First-principles data

At the r2SCAN+SOC level, a neutral iridium vacancy defect (v_Ir) in In3Ir (space group Cmcm, no. 63) (24-atom cell) shows a near-Fermi-level density of states (DOS, window half-width ≈ 0.4 eV) of 0.341 states/eV per atom. At the SevenNet-0 (machine-learned potential) level, Er substituting for W in hexagonal WSi2 (space group P6222) (1 in 9) shows an energy of substitution of -0.42 eV. According to SCAN, the (11-20) surface plane of RhCsSe2 (space group R3m, no. 160) (7.8 Å film) has an E_vac − E_CBM of 2.52 eV. According to r2SCAN, yttrium-site lutetium (Lu_Y) in PtYSi (space group Pnma, no. 62) (1 in 8) has an a of 7.002 angstrom, a lattice constant b of 4.269 angstrom, a lattice constant c of 7.431 angstrom, a mean dopant-site bond length (CN = 16) of 3.198 angstrom and a relative change in volume per atom of -0.591 %. According to r2SCAN+rVV10, neutral phosphorus on the aluminum site (P_Al) (site 1 of 2) in Al2In4P3As3 (space group P3m1, no. 156) (48-atom cell) (remark: doubtful) has a total spin moment per cell of 0.156 μ_B and a max. atomic spin moment ms of 0.024 μ_B. According to optB88-vdW, titanium-site molybdenum (Mo_Ti) in NbTiSi (space group P31m, no. 157) (1 in 9) has a near-Fermi-level density of states (DOS, window half-width ≈ 0.4 eV) of 0.786 states/eV per atom. At the vdW-DF2 level, Pd3NiCu2 (space group P4/mmm) shows a near-Fermi-level density of states (DOS, window half-width ≈ 0.4 eV) of 0.933 states/eV per atom, a degree of spin polarisation around EF of -32.38 % and a max. atomic spin moment ms of 0.790 μ_B. According to PBEsol, a neutral O vacancy (site 2 of 3) in La4Sb3O4 (space group C2) (33-atom cell, from the pure elements) has an energy of formation of 5.75 eV. At the PBEsol level, Mn substituting for Ru in half-Heusler VRuSb (space group F-43m) (1 in 8) (remark: doubtful) shows a total spin moment per cell of 0.441 μ_B and a max. atomic spin moment ms of 0.413 μ_B. At the HSE06 level, the (100) surface plane of Ga3In2As2Sb3 (space group Imm2, no. 44) (4.3 Å film) shows a computed electronic band gap of 1.20 eV. According to LDA, the (010) surface plane of Hg3SeTe2 (space group Imm2, no. 44) (6.8 Å film) has an ionization energy of 5.17 eV. At the r2SCAN+D3(BJ) level, mercury-site gallium (Ga_Hg) in HgCd3S3Se (space group Cm, no. 8) (1 in 4) (remark: doubtful: it includes the strain energy of another functional's geometry) shows an energy of substitution of -0.33 eV. At the r2SCAN+rVV10 level, palladium-site nickel (Ni_Pd) in PdLa2As2 (space group P63/mmc, no. 194) (1 in 6) shows an energy of substitution of 0.70 eV. According to PBEsol, a (100) film of TbIr2Ge2 (about 8 Å thick) has an a of 4.171 angstrom, a lattice constant b of 10.06 angstrom, a nearest-neighbor distance averaged over all atoms of 2.545 angstrom and a vertical height h between the lowest and highest atoms of 6.683 angstrom. At the LDA level, the (100) surface of CdHg2Zn2Te5 (space group I-4m2) (8.9 Å film) shows a computed direct band gap of 1.163 eV. At the r2SCAN level, the (110) surface plane of Mo6W3Nb2 (space group C2/m, no. 12) (8.8 Å film) shows a nearest-neighbor distance averaged over all atoms of 2.645 angstrom, a slab thickness between the outermost nuclei of 8.225 angstrom and a closest atom–atom distance of 2.591 angstrom. According to r2SCAN+D3(BJ), a neutral selenium vacancy defect (v_Se) (site 1 of 5) in Pt4HfSe10 (space group P-3m1, no. 164) (45-atom cell) has a near-Fermi-level density of states (DOS, window half-width ≈ 0.4 eV) of 0.197 states/eV per atom. At the r2SCAN level, Sc2BaS3 (space group P-3m1, no. 164) shows a near-Fermi-level density of states (DOS, window half-width ≈ 0.2 eV) of 0.464 states/eV per atom. According to r2SCAN+rVV10, zirconium-site rhenium (Re_Zr) in ZrO2 (space group Pca21, no. 29) (1 in 8) has a total spin moment per cell of 3 μ_B. At the SevenNet-0 (machine-learned potential) level, a neutral arsenic vacancy defect (v_As) (next to 4 Al) in Al5Ga3P4As4 (space group R3m, no. 160) (48-atom cell, from the pure elements) shows an energy of formation of 3.15 eV. According to r2SCAN, a neutral silicon vacancy defect (v_Si) in Ni2YbSi2 (space group I4/mmm, no. 139) (25-atom cell) has an average outward movement of the atoms coordinating the defect site of 0.025 angstrom and a maximum host-atom displacement of 0.122 angstrom. According to HSE06, the (110) surface plane of Heusler InAu2Y (7.3 Å film) has a near-Fermi-level density of states (DOS, window half-width ≈ 0.2 eV) of 0.407 states/eV per atom. At the HSE06 level, the (001) surface plane of CoIr (space group I41/amd, no. 141) (3.7 Å film) (remark: doubtful: it includes the strain energy of another functional's geometry) shows a surface energy of 2.31 J/m². According to r2SCAN, the (110) surface of CoGaGe (space group F-43m) (9.8 Å film) has a near-Fermi-level density of states (DOS, window half-width ≈ 0.2 eV) of 0.633 states/eV per atom.